| crystal | space group | functional | calculated band gap [eV] |
|---|---|---|---|
| BaAgZnO$_{3}$ | Cmcm, No. 63 | r2SCAN meta-GGA | 1.02 |
| SrMo$_{2}$O$_{4}$ | P-1, No. 2 | r2SCAN meta-GGA | 0.39 |